Calculated properties

amorphous Ga-Zn oxide (Ga:Zn = 2:1), O atom (of a hydroxyl; neighbours Ga at 1.87 Å (which has 5 O), Ga at 1.98 Å (5 O); H at 0.980 Å; 0.98 Å from the defect) at interstitial H (charge +1; as a hydroxyl; nearest metals Ga at 2.4 Å, Zn at 2.5 Å, Ga at 2.6 Å, Ga at 3.0 Å and Ga at 3.1 Å) by r²SCAN (remark: such values missed their lab check; a learned potential made the glass) → nuclear quadrupole coupling constant C_Q of ¹⁷O 7.24 MHz, η (EFG) 0.53
amorphous indium gallium zinc oxide with an atomic ratio of In:Ga:Zn = 2:3:1, O atom (bonded to 3 Ga at 1.83 to 1.92 Å), quenched sample no. 8, free of defects by HSE06 on r2SCAN geometries (remark: such values missed their lab check; a learned potential made the glass) → nuclear quadrupole coupling constant C_Q of ¹⁷O 5.61 MHz
amorphous indium gallium zinc oxide with an atomic ratio of In:Ga:Zn = 3:1:1, O atom (bonded to 2 In and 2 Zn at 1.94 to 2.32 Å), quenched sample no. 5, free of defects by r²SCAN (remark: such values missed their lab check; a learned potential made the glass) → nuclear quadrupole coupling constant C_Q of ¹⁷O -1.79 MHz, η (EFG) 0.52
amorphous In-Ga-Zn oxide (In:Ga:Zn = 1:4:1), O atom (bonded to 2 Ga and 1 Zn; 3.09 Å from the defect) at interstitial H (charge -1; as H on metal; nearest metals Ga at 1.6 Å, Zn at 1.8 Å, Ga at 2.8 Å, Ga at 2.9 Å and Ga at 3.0 Å) by r²SCAN (remark: such values missed their lab check; a learned potential made the glass; usually not the lowest form at this charge) → nuclear quadrupole coupling constant C_Q of ¹⁷O 5.66 MHz, η (EFG) 0.53